Calculated properties

Within r2SCAN+rVV10//rev-vdW-DF2, the reaction Ru(PhEt)* → Ru* + PhEt* on Ru(10-11) (PhEt: ethylbenzene) (remark: this method puts whole depositions too far uphill) is found to have a reaction energy E_rxn, non-interacting separate adsorbates of -0.48 eV.

Within RPBE//r2SCAN+rVV10, the reaction BH3(g) + H* → BH2* + H2(g) (exchange with a surface group; the two bonds swap partners) at a surface Si atom on biaxially strained H-covered Si(001)-(2×1), ε = −3.0% (2.22 nm² surface cell) (remark: not checked against measurements; other bonds change too) is found to have an energy of the separated products relative to the separated reactants of 0.04 eV.